Simulation summary

An O atom (neighbours Zn at 1.89 Å (which has 3 O), Zn at 2.07 Å (4 O), In at 2.29 Å (6 O), In at 2.32 Å (5 O); 2.3 Å from the defect) at an O vacancy (charge 0; the missing O was bonded to 5 Zn; nearest metals Zn at 1.7 Å, Zn at 1.8 Å, Zn at 2.0 Å, Zn at 2.1 Å and Zn at 2.5 Å) in amorphous indium zinc oxide with an atomic In:Zn ratio of 1:2 (1 eV broadening, energy scale calibrated to ZnO's measured peak) was studied in r²SCAN with a full core hole (remark: such values missed their lab check; a learned potential made the glass; it may ionize in a larger cell), where its O K-edge XANES onset energy at σ = 0.25 Mb equals 531.50 eV, its spectral centroid E_c of the oxygen K-edge absorption in the range 528 to 548 eV equals 538.31 eV, its E_peak (O K-edge XAS, peak 1 of 3) equals 533.5 eV, its energy position of oxygen K-edge XANES peak 2 of 3 equals 538.3 eV and its O K-edge absorption peak energy (3rd of 3 peaks) equals 544.0 eV.

a single Mo adatom on Al(111) under 1.5% of biaxial tension was studied in transition-state theory on r²SCAN+rVV10 (remark: not checked against measurements; a lower route may have been missed; functionals disagree on its spin; the prefactor is assumed, and may be tenfold off), where its rate per path of the adatom exchange mechanism with a surface-layer atom at 25 °C equals 3.9e+08 s⁻¹, its rate per path of the adatom exchange mechanism with a surface-layer atom at 100 °C equals 2.4e+09 s⁻¹, its rate per path of the adatom exchange mechanism with a surface-layer atom at 250 °C equals 1.9e+10 s⁻¹ and its rate per path of the adatom exchange mechanism with a surface-layer atom at 400 °C equals 6.2e+10 s⁻¹.

the exchange reaction TaH₃I₂(g) + BH₃(g) → TaH₄I(g) + BH₂I(g) was studied in collision-limit rate theory on CCSD(T)//ωB97X-D3(BJ) (remark: not checked against measurements; no saddle was found, and the real rate may be far lower; the pair may be trapped as a complex), where its log10 of an upper bound on the high-pressure-limit rate coefficient in cm³ molecule⁻¹ s⁻¹ at 100 °C equals -27.2, its log10 of an upper bound on the high-pressure-limit rate coefficient in cm³ molecule⁻¹ s⁻¹ at 200 °C equals -23.2, its log10 of an upper bound on the high-pressure-limit rate coefficient in cm³ molecule⁻¹ s⁻¹ at 300 °C equals -20.6 and its log10 of an upper bound on the high-pressure-limit rate coefficient in cm³ molecule⁻¹ s⁻¹ at 400 °C equals -18.7.

Within r²SCAN ΔSCF on r²SCAN+rVV10 geometries, a surface Zr atom (bonded to 6 O, and to O of the adsorbate; 1.8 Å below the adsorbate-free surface's top heavy atom) beside the adsorbed product of the step O-Zr(C5H5)(NMe2)2* + O3 → O-Zr(C5H5)(NMe2)(NMeCH2-OOOH)* (earlier: ZrCp(NMe2)3 binds at O-H and loses NMe2 as HNMe2) on hydroxyl-covered monoclinic ZrO₂(1̄11) with a bridging OH density of 4.5 × 10¹⁴ cm⁻² (coverage 0.75 per nm²) (remark: its lab check passed, but had no case like this; the product may have lower forms; less sure for a transition metal in a compound) is found to have a Zr 3d5/2 relative binding energy (substrate line set to zero) of 0.23 eV, an initial-state contribution to the substrate-referenced zirconium 3d5/2 binding-energy shift of 0.21 eV and a Zr 3d5/2 final-state shift vs. the substrate line of 0.02 eV.

the gas-phase silylation WO2Cl2 + Si2Cl6 → WO2(SiCl3)Cl + SiCl4 was studied in ωB97M-V//ωB97X-D3(BJ) (remark: not checked against measurements), where its molar reaction enthalpy Δ_rH at T = 298 K equals 25.5 kJ mol⁻¹, its Gibbs free energy of the products relative to the reactants at 100 °C and 1 bar equals 24.0 kJ mol⁻¹, its Gibbs free energy of the products relative to the reactants at 200 °C and 1 bar equals 23.7 kJ mol⁻¹, its Gibbs free energy of the products relative to the reactants at 300 °C and 1 bar equals 23.5 kJ mol⁻¹ and its Gibbs free energy of the products relative to the reactants at 400 °C and 1 bar equals 23.2 kJ mol⁻¹.

The band of the Si-H stretch of SiH bonded to three Si (5 modes per cell) at the reacting site before the step Si-H* + Ir(acac)3 → Si-Ir(acac)2* + Hacac on H/Si(100)-(2×1) at 1 ML coverage (one H on each dimerized Si) (1.2 nm² cell) was studied in DFT-PBEsol (remark: not checked against measurements; rough, from few k-points), where its sum of the two in-plane components of the infrared intensity per cell equals 93 km/mol.

sphalerite-structure AlN:(Mg,Zr) with 25 at.% Mg and 25 at.% Zr relative to all cations (stress-free, one quasi-random Al24Mg12Zr12N48 cell) was studied in DFT-PBEsol (remark: not checked against measurements), where its relative energy with respect to the wurtzite phase equals -24.4 meV per formula unit.

Within r²SCAN+rVV10 on rev-vdW-DF2 geometries, an ordered monolayer of the phosphonic acid C7H9O3P (R-PO(OH)2 → RPO3H* + H*, R = benzyl, H* on a surface anion) on bare (0001) surface of α-Al₂O₃ (2.56 molecules per nm², 1 per cell) (remark: this kind of calculation missed its lab check; such changes were mostly too negative; protons moved, so the layer isn't quite the equation's product; includes a rearrangement of the surface) is found to have a work function shift relative to the uncoated surface, from the vacuum potential step in the absence of band bending of -0.10 eV.